Simulation summary

LiNdS₂ in #166 by r2SCAN+rVV10 => formation energy -2.05 eV/atom
Zr₃Co₃₉Ga₃₈(001) surface in #83 by r2SCAN => surface energy 1.78 J/m2
BiAlTe₂(011̄1) surface in #164 by r2SCAN+rVV10 (remark: perhaps lowered by a distortion) => surface energy 0.19 J/m2
SnTeO₄F₂ in #60 by HSE06 => calculated band gap 3.45 eV
NaSr₁₅Ir₈Ta₈O₄₈(001) surface in #1 by r2SCAN => surface energy 1.43 J/m2
LaMgZnTaO₆(102) surface in #86 by r2SCAN => surface energy 1.42 J/m2
Sc4TiTaC5 in Cm by r2SCAN => mean surface energy of the equilibrium shape 1.59 J/m², share of the equilibrium shape on its main form of face 61 %, flatness of the equilibrium shape 1.06, elongation of the equilibrium shape 1.07, sphericity of the equilibrium shape 0.84, formation energy of a 5 nm particle -0.574 eV per atom
Nd₇Pt₃ in #186, interstitial hydrogen by r2SCAN (remark: 4f moments left out) => binding energy of one added H atom 0.87 eV, volume that one added H atom takes up 6.4 Å³, change of the cell's net moment with one H atom added 1.23 μB
Li₈Ca₅MgSi₄N₁₂ in #10, gap: HSE06, wavelength: 589, thickness: 500 by r2SCAN with independent particles and HSE06's gap, at long wavelengths => long-wave refractive index by independent particles 2.07, long-wave birefringence by independent particles 0.050
brucite Mg(OH)₂ by G0W0@r2SCAN => least direct gap by G0W0 from r2SCAN 8.37 eV, excess of the least direct gap over the band gap by G0W0 from r2SCAN 0.00 eV
MgTa₅N₆ in #194 by r2SCAN => net magnetic moment 0.00 μB/atom
Ca₃Mg₄Si₄ in #71 by r2SCAN => net magnetic moment 0.00 μB/atom